First-principles data

Li3PSe4 in I-42m, No. 121
functional: LDA+U
directional harmonic mean hole mass ⟨1/m_h*⟩⁻¹: 0.868 m₀
shear modulus (VRH average): 9.07 GPa
Young's modulus (Voigt–Reuss–Hill average): 24.88 GPa
C11: 44.16 GPa
C12: 26.70 GPa

LiAg3TiSe2S2 in Cmm2, No. 35
functional: PBEsol+U
directional harmonic mean hole mass ⟨1/m_h*⟩⁻¹: 0.583 m₀
shear modulus (VRH average): 12.64 GPa
Young's modulus (Voigt–Reuss–Hill average): 33.76 GPa
max. Γ phonon freq. (computed cell): 353.1 1/cm
ν_H: 0.335
aggregate compressional wave velocity V_P: 3.285 km/s

CaBi2ZrO6 in R3
functional: r2SCAN+D3(BJ)
remark: doubtful
directional harmonic mean hole mass ⟨1/m_h*⟩⁻¹: 2.903 m₀

GaAsSiS in P3m1, No. 156
functional: HLE16
directional harmonic mean hole mass ⟨1/m_h*⟩⁻¹: 0.617 m₀

B6As5N in P31m, No. 157
functional: GLLB-SC
directional harmonic mean hole mass ⟨1/m_h*⟩⁻¹: 0.335 m₀

Ca2AlBiO6 in I4/m, No. 87
functional: r2SCAN
remark: doubtful
directional harmonic mean hole mass ⟨1/m_h*⟩⁻¹: 1.772 m₀

CuAgGe2N2O2 in Pm, No. 6
functional: mBEEF
directional harmonic mean hole mass ⟨1/m_h*⟩⁻¹: 1.077 m₀
alloy formation enthalpy from the Pmc21 parent compounds CuGeNO and AgGeNO: -7.728 meV per atom

RbLaF4 in P4/mmm, No. 123
functional: MS2
remark: doubtful
directional harmonic mean hole mass ⟨1/m_h*⟩⁻¹: 2.829 m₀

LiIn2AlCl6 in Fm-3m, No. 225
functional: PBEsol
directional harmonic mean hole mass ⟨1/m_h*⟩⁻¹: 0.781 m₀
shear modulus (VRH average): 15.66 GPa
Young's modulus (Voigt–Reuss–Hill average): 40.19 GPa
C11: 50.39 GPa
C12: 21.22 GPa

CaLaNO in R3m, No. 160
functional: r2SCAN
remark: doubtful
directional harmonic mean hole mass ⟨1/m_h*⟩⁻¹: 7.045 m₀

Rb3Li2I5 in Immm, No. 71
functional: r2SCAN+D3(BJ)-ATM
directional harmonic mean hole mass ⟨1/m_h*⟩⁻¹: 0.941 m₀

AuIn4AlTe8 in P-42m, No. 111
functional: PBEsol
remark: doubtful
directional harmonic mean hole mass ⟨1/m_h*⟩⁻¹: 0.157 m₀

MgZn3Ge2O8 in R-3m, No. 166
functional: HSE06
directional harmonic mean hole mass ⟨1/m_h*⟩⁻¹: 1.172 m₀
alloy formation enthalpy from the Fd-3m parent compounds Mg2GeO4 and Zn2GeO4: -2.201 meV per atom

Sc2InAl3N6 in P3m1, No. 156
functional: N12
directional harmonic mean hole mass ⟨1/m_h*⟩⁻¹: 0.657 m₀

TlHPbF6 in P1, No. 1
functional: r2SCAN
remark: doubtful
directional harmonic mean hole mass ⟨1/m_h*⟩⁻¹: 3.101 m₀

In5AlP4As2 in P3m1
functional: TASK
directional harmonic mean hole mass ⟨1/m_h*⟩⁻¹: 0.232 m₀

Ti2Si3C5 in P3m1, No. 156
functional: GLLB-SC
directional harmonic mean hole mass ⟨1/m_h*⟩⁻¹: 0.875 m₀

MgCd2ZnTe4 in Pmm2
functional: r2SCAN-L
directional harmonic mean hole mass ⟨1/m_h*⟩⁻¹: 0.292 m₀

LiFeI4 in I-4
functional: HISS
remark: not the ground state
directional harmonic mean hole mass ⟨1/m_h*⟩⁻¹: 0.905 m₀
shear modulus (VRH average): 2.56 GPa
Young's modulus (Voigt–Reuss–Hill average): 6.30 GPa
C11: 6.17 GPa
C12: 0.86 GPa
C13: 4.10 GPa

Sr2ZnO2ClBr in I4mm, No. 107
functional: PBEsol
directional harmonic mean hole mass ⟨1/m_h*⟩⁻¹: 0.715 m₀
shear modulus (VRH average): 30.78 GPa
Young's modulus (Voigt–Reuss–Hill average): 76.83 GPa
C11: 125.4 GPa
C12: 78.00 GPa

Zr4Rh4As3P in P-43m, No. 215
functional: TASK
directional harmonic mean hole mass ⟨1/m_h*⟩⁻¹: 0.302 m₀

BeZnTe2 in Pmc21, No. 26
functional: r2SCAN
directional harmonic mean hole mass ⟨1/m_h*⟩⁻¹: 0.355 m₀

CsLi2Au3Br6 in C2/m, No. 12
functional: MS-B86bl
directional harmonic mean hole mass ⟨1/m_h*⟩⁻¹: 2.615 m₀

Rb2BiOF5 in I4mm, No. 107
functional: LDA
remark: doubtful
directional harmonic mean hole mass ⟨1/m_h*⟩⁻¹: 2.512 m₀

In4Al3GaO12 in P-1
functional: r2SCAN+rVV10
remark: doubtful
directional harmonic mean hole mass ⟨1/m_h*⟩⁻¹: 2.736 m₀

Ra4AsP3H4 in R3m
functional: r2SCAN+D3(BJ)
directional harmonic mean hole mass ⟨1/m_h*⟩⁻¹: 0.356 m₀

Pb2Mg2S3Se in Pmm2
functional: r2SCAN+SOC
directional harmonic mean hole mass ⟨1/m_h*⟩⁻¹: 0.538 m₀

ZnGa2ZrN4 in I-4, No. 82
functional: r2SCAN
remark: doubtful
directional harmonic mean hole mass ⟨1/m_h*⟩⁻¹: 1.069 m₀

TiIrBi in F-43m, No. 216
functional: PBEsol
directional harmonic mean hole mass ⟨1/m_h*⟩⁻¹: 0.378 m₀
shear modulus (VRH average): 49.42 GPa
Young's modulus (Voigt–Reuss–Hill average): 133.8 GPa
C11: 221.2 GPa
C12: 117.7 GPa
C44: 47.92 GPa

GaAl2As3 in C222, No. 21
functional: r2SCAN
directional harmonic mean hole mass ⟨1/m_h*⟩⁻¹: 0.221 m₀

Ag2CaGeCl6 in R3
functional: LDA
directional harmonic mean hole mass ⟨1/m_h*⟩⁻¹: 1.353 m₀

Na2ZrBr6 in Fm-3m, No. 225
functional: r2SCAN
remark: doubtful
directional harmonic mean hole mass ⟨1/m_h*⟩⁻¹: 1.147 m₀